| compound | symmetry | case | theory | remark | result |
|---|---|---|---|---|---|
| CoPt<sub>3</sub>O<sub>6</sub> | Cmmm, No. 65 | temperature: 300, mass of: O, mass: 64.0 | Boltzmann equation in r2SCAN, with O's mass set to 64 | without scattering by spins | phonon thermal conductivity along the b axis at room temperature from r²SCAN Boltzmann transport calculations with the mass of one atomic species modified 12.22 W/(m K); phonon thermal conductivity in the c direction at room temperature from the BTE with r2SCAN force constants and one element assigned a different mass 22.27 W/(m K) |
| Y<sub>3</sub>InTe<sub>2</sub> | Immm, No. 71 | temperature: 300, mass of: In, mass: 27.0 | Boltzmann equation in r2SCAN+rVV10, with In's mass set to 27 | without scattering by electrons; metallic, and in good metals electrons carry most of the heat; the lattice part leaves out scattering by electrons, so may be too high | phonon thermal conductivity along the b axis at room temperature from r²SCAN Boltzmann transport calculations with the mass of one atomic species modified 24.05 W/(m K); phonon thermal conductivity in the c direction at room temperature from the BTE with r2SCAN force constants and one element assigned a different mass 16.09 W/(m K) |
| Gd3InO6 | R-3 | temperature: 300, mass of: Gd, mass: 88.9 | Boltzmann equation in r2SCAN, with Gd's mass set to 88.9 | without scattering by spins | phonon thermal conductivity along the b axis at room temperature from r²SCAN Boltzmann transport calculations with the mass of one atomic species modified 11.10 W/(m K); phonon thermal conductivity in the c direction at room temperature from the BTE with r2SCAN force constants and one element assigned a different mass 10.01 W/(m K) |
| stannite-type Cu<sub>2</sub>HgGeTe<sub>4</sub> | - | temperature: 300, mass of: Hg, mass: 112.4 | Boltzmann equation in r2SCAN+rVV10, with Hg's mass set to 112.4 | without scattering by electrons | phonon thermal conductivity along the b axis at room temperature from r²SCAN Boltzmann transport calculations with the mass of one atomic species modified 3.75 W/(m K); phonon thermal conductivity in the c direction at room temperature from the BTE with r2SCAN force constants and one element assigned a different mass 2.94 W/(m K) |
| SrPd3O6 | Cmmm | temperature: 300, mass of: Sr, mass: 300.0 | Boltzmann equation in r2SCAN, with Sr's mass set to 300 | without scattering by electrons | phonon thermal conductivity along the b axis at room temperature from r²SCAN Boltzmann transport calculations with the mass of one atomic species modified 25.13 W/(m K); phonon thermal conductivity in the c direction at room temperature from the BTE with r2SCAN force constants and one element assigned a different mass 36.91 W/(m K) |
| Ba3Co2O9 | R-3c | temperature: 300, mass of: Co, mass: 300.0 | Boltzmann equation in r2SCAN, with Co's mass set to 300 | without scattering by spins | phonon thermal conductivity along the b axis at room temperature from r²SCAN Boltzmann transport calculations with the mass of one atomic species modified 2.61 W/(m K); phonon thermal conductivity in the c direction at room temperature from the BTE with r2SCAN force constants and one element assigned a different mass 1.96 W/(m K) |
| La<sub>2</sub>AlTe | Cmcm, No. 63 | temperature: 300, mass of: Al, mass: 128.0 | Boltzmann equation in r2SCAN, with Al's mass set to 128 | without scattering by electrons or spins; metallic, and in good metals electrons carry most of the heat; the lattice part leaves out scattering by electrons, so may be too high | phonon thermal conductivity along the b axis at room temperature from r²SCAN Boltzmann transport calculations with the mass of one atomic species modified 1.94 W/(m K); phonon thermal conductivity in the c direction at room temperature from the BTE with r2SCAN force constants and one element assigned a different mass 7.47 W/(m K) |
| zinc blende TlP | - | temperature: 300, mass of: P, mass: 74.9 | Boltzmann equation in r2SCAN, with P's mass set to 74.9 | without scattering by electrons; metallic, and in good metals electrons carry most of the heat; the lattice part leaves out scattering by electrons, so may be too high | phonon thermal conductivity along the b axis at room temperature from r²SCAN Boltzmann transport calculations with the mass of one atomic species modified 17.70 W/(m K); phonon thermal conductivity in the c direction at room temperature from the BTE with r2SCAN force constants and one element assigned a different mass 17.70 W/(m K) |
| CrP<sub>2</sub>O<sub>7</sub> | P2<sub>1</sub>, No. 4 | temperature: 300, mass of: Cr, mass: 200.0 | Boltzmann equation in r2SCAN, with Cr's mass set to 200 | without scattering by spins | phonon thermal conductivity along the b axis at room temperature from r²SCAN Boltzmann transport calculations with the mass of one atomic species modified 2.86 W/(m K); phonon thermal conductivity in the c direction at room temperature from the BTE with r2SCAN force constants and one element assigned a different mass 3.87 W/(m K) |
| Mo2O3 | R-3c | temperature: 300, mass of: O, mass: 48.0 | Boltzmann equation in r2SCAN, with O's mass set to 48 | without scattering by electrons | phonon thermal conductivity along the b axis at room temperature from r²SCAN Boltzmann transport calculations with the mass of one atomic species modified 21.42 W/(m K); phonon thermal conductivity in the c direction at room temperature from the BTE with r2SCAN force constants and one element assigned a different mass 29.98 W/(m K) |
| AgCd<sub>2</sub>GaTe<sub>4</sub> | Cm, No. 8 | temperature: 300, grain: 20, mass of: Te, mass: 79.0 | Boltzmann equation in r2SCAN+rVV10, with Te's mass set to 79 | without scattering by electrons | phonon thermal conductivity along the b axis at room temperature from r²SCAN Boltzmann transport calculations with the mass of one atomic species modified 1.58 W/(m K); phonon thermal conductivity in the c direction at room temperature from the BTE with r2SCAN force constants and one element assigned a different mass 1.24 W/(m K); direction-averaged κ<sub>L</sub> (20 nm grains, 300 K, r²SCAN phonon BTE, one element's mass changed) 0.63 W/(m K) |
| CaRuO<sub>4</sub> | P2/c, No. 13 | temperature: 300, grain: 50, mass of: Ca, mass: 24.3 | Boltzmann equation in r2SCAN, with Ca's mass set to 24.3 | without scattering by spins | phonon thermal conductivity along the b axis at room temperature from r²SCAN Boltzmann transport calculations with the mass of one atomic species modified 3.19 W/(m K); phonon thermal conductivity in the c direction at room temperature from the BTE with r2SCAN force constants and one element assigned a different mass 4.87 W/(m K); direction-averaged κ<sub>L</sub> (50 nm grains, 300 K, r²SCAN phonon BTE, one element's mass changed) 2.96 W/(m K) |
| Be2PbSiAs4 | I-4 | temperature: 300, mass of: Pb, mass: 118.7 | Boltzmann equation in r2SCAN, with Pb's mass set to 118.7 | without scattering by electrons | phonon thermal conductivity along the b axis at room temperature from r²SCAN Boltzmann transport calculations with the mass of one atomic species modified 28.54 W/(m K); phonon thermal conductivity in the c direction at room temperature from the BTE with r2SCAN force constants and one element assigned a different mass 22.98 W/(m K) |
| Y2AgTe | R-3m | temperature: 300, mass of: Ag, mass: 40.0 | Boltzmann equation in r2SCAN, with Ag's mass set to 40 | without scattering by electrons; metallic, and in good metals electrons carry most of the heat; the lattice part leaves out scattering by electrons, so may be too high | phonon thermal conductivity along the b axis at room temperature from r²SCAN Boltzmann transport calculations with the mass of one atomic species modified 3.73 W/(m K); phonon thermal conductivity in the c direction at room temperature from the BTE with r2SCAN force constants and one element assigned a different mass 4.43 W/(m K) |
| Ba3Ta4O12 | Im-3m | temperature: 300, mass of: Ta, mass: 92.9 | Boltzmann equation in r2SCAN, with Ta's mass set to 92.9 | without scattering by electrons; metallic, and in good metals electrons carry most of the heat; the lattice part leaves out scattering by electrons, so may be too high | phonon thermal conductivity along the b axis at room temperature from r²SCAN Boltzmann transport calculations with the mass of one atomic species modified 12.12 W/(m K); phonon thermal conductivity in the c direction at room temperature from the BTE with r2SCAN force constants and one element assigned a different mass 12.12 W/(m K) |
| BaSn<sub>2</sub>P<sub>2</sub> | R-3m, No. 166 | temperature: 300, mass of: P, mass: 75.0 | Boltzmann equation in r2SCAN+rVV10, with P's mass set to 75 | without scattering by electrons | phonon thermal conductivity along the b axis at room temperature from r²SCAN Boltzmann transport calculations with the mass of one atomic species modified 4.34 W/(m K); phonon thermal conductivity in the c direction at room temperature from the BTE with r2SCAN force constants and one element assigned a different mass 2.88 W/(m K) |
| Hf<sub>6</sub>ON | R-3, No. 148 | temperature: 300, mass of: O, mass: 100.0 | Boltzmann equation in r2SCAN, with O's mass set to 100 | without scattering by electrons; metallic, and in good metals electrons carry most of the heat; the lattice part leaves out scattering by electrons, so may be too high | phonon thermal conductivity along the b axis at room temperature from r²SCAN Boltzmann transport calculations with the mass of one atomic species modified 10.49 W/(m K); phonon thermal conductivity in the c direction at room temperature from the BTE with r2SCAN force constants and one element assigned a different mass 12.75 W/(m K) |
| Zr<sub>8</sub>O<sub>2</sub>N<sub>3</sub> | R-3m, No. 166 | temperature: 300, mass of: O, mass: 21.0 | Boltzmann equation in r2SCAN, with O's mass set to 21 | without scattering by electrons; metallic, and in good metals electrons carry most of the heat; the lattice part leaves out scattering by electrons, so may be too high | phonon thermal conductivity along the b axis at room temperature from r²SCAN Boltzmann transport calculations with the mass of one atomic species modified 17.94 W/(m K); phonon thermal conductivity in the c direction at room temperature from the BTE with r2SCAN force constants and one element assigned a different mass 11.24 W/(m K) |
| HgWN<sub>2</sub> | P6<sub>3</sub>/mmc, No. 194 | temperature: 300, grain: 50, mass of: Hg, mass: 112.4 | Boltzmann equation in r2SCAN, with Hg's mass set to 112.4 | without scattering by electrons; metallic, and in good metals electrons carry most of the heat; the lattice part leaves out scattering by electrons, so may be too high | phonon thermal conductivity along the b axis at room temperature from r²SCAN Boltzmann transport calculations with the mass of one atomic species modified 84.39 W/(m K); phonon thermal conductivity in the c direction at room temperature from the BTE with r2SCAN force constants and one element assigned a different mass 41.47 W/(m K); direction-averaged κ<sub>L</sub> (50 nm grains, 300 K, r²SCAN phonon BTE, one element's mass changed) 22.71 W/(m K) |
| HgIn<sub>2</sub>GeAs<sub>4</sub> | I-42m, No. 121 | temperature: 300, grain: 20, mass of: Hg, mass: 112.4 | Boltzmann equation in r2SCAN+rVV10, with Hg's mass set to 112.4 | without scattering by electrons; metallic, and in good metals electrons carry most of the heat; the lattice part leaves out scattering by electrons, so may be too high | phonon thermal conductivity along the b axis at room temperature from r²SCAN Boltzmann transport calculations with the mass of one atomic species modified 4.28 W/(m K); phonon thermal conductivity in the c direction at room temperature from the BTE with r2SCAN force constants and one element assigned a different mass 4.49 W/(m K); direction-averaged κ<sub>L</sub> (20 nm grains, 300 K, r²SCAN phonon BTE, one element's mass changed) 1.31 W/(m K) |
| CrSiS<sub>3</sub> | R-3, No. 148 | temperature: 300, mass of: Si, mass: 72.6 | Boltzmann equation in r2SCAN+rVV10, with Si's mass set to 72.6 | without scattering by spins | phonon thermal conductivity along the b axis at room temperature from r²SCAN Boltzmann transport calculations with the mass of one atomic species modified 36.33 W/(m K); phonon thermal conductivity in the c direction at room temperature from the BTE with r2SCAN force constants and one element assigned a different mass 2.78 W/(m K) |
| HgGaSbTe | R3m, No. 160 | temperature: 300, mass of: Hg, mass: 69.7 | Boltzmann equation in r2SCAN, with Hg's mass set to 69.7 | without scattering by electrons | phonon thermal conductivity along the b axis at room temperature from r²SCAN Boltzmann transport calculations with the mass of one atomic species modified 3.24 W/(m K); phonon thermal conductivity in the c direction at room temperature from the BTE with r2SCAN force constants and one element assigned a different mass 2.62 W/(m K) |
| La<sub>2</sub>InTe | Cmcm, No. 63 | temperature: 300, mass of: La, mass: 45.0 | Boltzmann equation in r2SCAN, with La's mass set to 45 | without scattering by electrons; metallic, and in good metals electrons carry most of the heat; the lattice part leaves out scattering by electrons, so may be too high | phonon thermal conductivity along the b axis at room temperature from r²SCAN Boltzmann transport calculations with the mass of one atomic species modified 4.22 W/(m K); phonon thermal conductivity in the c direction at room temperature from the BTE with r2SCAN force constants and one element assigned a different mass 11.05 W/(m K) |
| tetragonal Y₅AuTe₄ | No. 87 | temperature: 300, mass of: Au, mass: 127.6 | Boltzmann equation in r2SCAN, with Au's mass set to 127.6 | without scattering by electrons; metallic, and in good metals electrons carry most of the heat; the lattice part leaves out scattering by electrons, so may be too high | phonon thermal conductivity along the b axis at room temperature from r²SCAN Boltzmann transport calculations with the mass of one atomic species modified 7.27 W/(m K); phonon thermal conductivity in the c direction at room temperature from the BTE with r2SCAN force constants and one element assigned a different mass 12.60 W/(m K) |